DFT results

compound & space group & system & method & result \\
\hline
cadmium telluride (CdTe) & Fm-3m, #225 & on the lattice of MnTe & DFT (LDA) & density of states within about 0.2 eV of the Fermi level 0.358 states/eV per atom; mean Fermi velocity 8.263 10⁵ m/s \\
AuIn2 & Fm-3m & +0.5% biaxial strain in the (001) plane & DFT-PBEsol & density of states within about 0.2 eV of the Fermi level 0.348 states/eV per atom; mean Fermi velocity 11.36 10⁵ m/s; energy relative to the unstrained cell 0.253 meV/atom; mean in-plane stress, positive in tension 0.510 GPa \\